Calculated properties

Compound & Space group & Case & Functional & Result \\
\hline
Na$_{5}$BiO$_{5}$ & C2/m, monoclinic & - & hybrid DFT (HSE06) & theoretical VBM–CBM gap 2.46 eV \\
Pd$_{4}$Au$_{3}$Pb & I4/mmm, tetragonal & (001)-oriented surface & RPA, on RPBE's structures & adsorption energy ΔE$_{ads}$ of H at the random-phase approximation (RPA) level -0.38 eV; CO adsorption energy E$_{ads}$ calculated within the random-phase approximation (RPA) -1.07 eV; adsorption energy difference (H minus CO) in the random phase approximation 0.69 eV \\
Ta3GaC & Cmcm & (001) surface & DFT (r2SCAN) & surface energy σ 2.63 J/m^2 \\
lithium hafnate & Cmmm, orthorhombic & - & DFT (r2SCAN) & cell volume per atom 10.6 Å3/atom \\
LiSbTe$_{2}$ & R$\bar{3}$m, rhombohedral & - & r²SCAN+rVV10 & compression modulus 35 GPa \\
LuNi & Pnma, orthorhombic & - & r²SCAN+rVV10 & calculated density 10.69 g/cm3; E$_{hull}$ (compound itself excluded from the hull) -42 meV per atom; E$_{coh}$ per atom 5.20 eV atom⁻¹; DOS(E$_{F}$) 0.57 per eV per atom \\
CaNi4Zn & P-6m2 & - & DFT (r2SCAN) & compression modulus 125 GPa \\
TlNb$_{6}$Se$_{8}$ & P$\bar{3}$, trigonal & - & r²SCAN+rVV10 & cell volume per atom 20.5 Å3/atom \\